First-principles data

## Hf2N5TiZr2 (R3m), neutral H interstitial, 40 atoms per supercell, pure elements as reference
r2SCAN results
formation energy: 1.41 eV

## BrIn (Cmcm), nanosheet, number of layers: 3
rev-vdW-DF2 results
mean distance to the nearest neighbour: 3.030 Å
height between the outermost atoms: 15.91 Å
mean spacing of the layers: 6.181 Å

## CaO4S (F-43m), (110) slab, 6.0 Å thick
PBEsol results
mean distance to the nearest neighbour: 1.605 Å
distance between the film's outermost nuclei: 2.867 Å
shortest distance between two atoms: 1.486 Å

## SnSiC2 (P-4m2)
r2SCAN results
volume: 12.9 Å³/atom

## CaPd2As2 (I4/mmm)
PBEsol results
density of states within about 0.4 eV of the Fermi level: 0.401 states/eV per atom

## AlNi, (110) thin film, slab thickness of about 10 Å
PBE results
calculated band gap: 0.00 eV

## 2H-SnS2 (P-3m1), sheet, 2 layers
PBE+D3 results
hole mass (harmonic mean over directions): 0.432 m_e

## thenardite (Na2O4S), (010) slab, 9.8 Å thick
PBEsol results
ionization energy: 6.60 eV

## BiSb3Se3Te3 (Cm), sheet, 1 layer
PET-MAD-S 1.6+D3(BJ) (machine-learned potential) results
formation energy: -0.17 eV/atom

## GePbSe4Sn2, nanosheet
PBE results
formation energy: -0.36 eV/atom

## MnSb2F12 (P-1)
LAK results
net magnetic moment: 0.33 μB/atom

## HfN2Ti (P4/mmm)
LDA results
density of states within about 0.2 eV of the Fermi level: 0.402 states/eV per atom
mean Fermi velocity: 7.484 10⁵ m/s